Simulation summary

According to HSE06 hybrid DFT, vanadium (V, which isn't a vacancy) on Si's site in diamond cubic Si [Fd-3m] (charge -1, spin 1, about Td symmetry, nucleus: Si with 4 Si at 2.35 to 2.36 Å, 5.95 Å from the atom with the most spin, mean of 12 alike) (remark: the isotropic part lacks core polarization) has a principal ²⁹Si hyperfine value (smallest in size) of 2.21 MHz, a principal ²⁹Si hyperfine value (middle in size) of 2.30 MHz and a principal ²⁹Si hyperfine value (largest in size) of 2.86 MHz.